Sr6Te4SSe in C2/m was studied in HSE06, where its mixing enthalpy with respect to C2/m Sr6S5Se and C2/m Sr6Te5Se equals 23.82 meV/atom.